Calculated properties

| crystal | symmetry | system | experiment | method | remark | result |
|---|---|---|---|---|---|---|
| tetragonal tungsten silicide | - | (001) face, t_film = 11.7 Å | - | PET-OMat-S (machine-learned potential) | - | surface energy per unit area 2.3 J/m² |
| GaAl6PAs6 | No. 1 | neutral Al vacancy (site 2 of 6), 28-atom supercell, referenced to the pure elements | - | PBEsol | - | formation energy 4.1 eV |
| ZnSnAsSb | No. 160 | neutral As-on-Sn antisite, supercell size: 28 atoms | - | PBE+D3(BJ) | - | density of states within about 0.4 eV of the Fermi energy 0.133 states/eV per atom |
| α-quartz GeO2 | P3221 | (0001) surface, 9.6 Å film | - | PBEsol | - | conduction band minimum below the vacuum level 4.8 eV |
| ZrSnS2Se2 | Pm | sheet, 1 layer | - | HSE06 | doubtful | work function 6.2 eV |
| B4 magnesium monosulfide | - | (10-10) face, t_film = 3.5 Å | - | r2SCAN | - | ionization energy 6.6 eV |
| Ti5C2N3 | No. 12 | - | - | WC | - | density of states within about 0.4 eV of the Fermi energy 0.324 states/eV per atom |
| Ti3NbSi8 | No. 8 | Mn at the Ti position (site 1 of 2), substitution level 1/6 | - | SevenNet-l3i5 (machine-learned potential) | - | substitution energy 1.3 eV |
| NbW2MoSe8 | No. 187 | P at the Se position (site 3 of 4), substitution level 1/24 | - | SevenNet-0 (machine-learned potential) | doubtful: it includes the strain energy of another functional's geometry | substitution energy 0.5 eV |
| HfTi2NiSi4 | No. 6 | - | - | r2SCAN | doubtful | b lattice parameter 3.693 angstrom; β angle of the conventional unit cell 99.63 deg |
| InGa2Al3As6 | No. 6 | Pb at the Ga position (site 1 of 2), substitution level 1/4 | - | PET-OMat-S (machine-learned potential) | - | substitution energy 1.3 eV |
| rutile iridium(IV) oxide | - | - | formation enthalpy -58 kcal/mol (298 K) | vdW-DF-cx | doubtful: it includes the strain energy of another functional's geometry | formation energy from the elements -0.9 eV per atom |
| W2Mo5 | - | (001)-oriented film, parent-cubic {411} orientation, thickness of about 10 Å, with replacement of the outermost molybdenum by tantalum | - | r2SCAN | - | density of states within about 0.2 eV of the Fermi energy 0.770 states/eV per atom |
| alpha-NiS | P63/mmc | Au substituting for Ni, 8.33% Au | - | PBEsol | - | density of states within about 0.4 eV of the Fermi energy 0.700 states/eV per atom |
| Ge2CSi5 | No. 6 | - | - | GFN1-xTB (tight binding) | - | density of states within about 0.4 eV of the Fermi energy 0.170 states/eV per atom |
| Ta2VC3 | No. 71 | (001) face, t_film = 14.0 Å | - | MACE-MPA-0 (machine-learned potential) | - | surface energy per unit area 2.7 J/m² |
| In3P2Sb | No. 156 | Bi at the Sb position, substitution level 1/4 | - | PBE | - | a 4.381 angstrom; c lattice constant 10.79 angstrom; mean distance between the dopant and its 4 nearest neighbours 2.866 angstrom; relative change in mean atomic volume 0.846 % |
| ordered Si0.5Ge0.5 | No. 1 | neutral H interstitial, 36-site supercell, μ_Ge at the Ge-rich limit | - | PBEsol | doubtful | formation energy 1.0 eV |
| ordered InAs0.2Sb0.8 | No. 119 | (100) face, t_film = 9.3 Å | - | r2SCAN | - | conduction band minimum below the vacuum level 4.0 eV |
| In3Sb3SeS5Te3 | - | atomically thin sheet | - | PBEsol | - | computed E_gap 0.8 eV |
| LaScTiBiO6 | No. 6 | - | - | PBEsol | - | computed E_gap 0.0 eV |
| diamond cubic elemental silicon | - | (111) face, hydrogen-terminated film, 12.6 Å thick | - | PBE | - | ionization energy 4.8 eV |
| Sn2PbSi | No. 25 | - | - | PBEsol | - | density of states within about 0.4 eV of the Fermi energy 0.139 states/eV per atom |
| ZrMoN2 | No. 187 | neutral H interstitial, 32-atom supercell, referenced to the pure elements | - | LDA | doubtful: it includes the strain energy of another functional's geometry | formation energy 0.2 eV |